Calculated properties

With r2SCAN meta-GGA, we obtain for Mg2LaSc3Zr2O2 in Fmmm (remark: doubtful: the cell and its end members may not have kept one structure) a mixing energy relative to MgSc2ZrO and MgLa2ZrO in the P4/mmm structure of 26.54 meV/atom.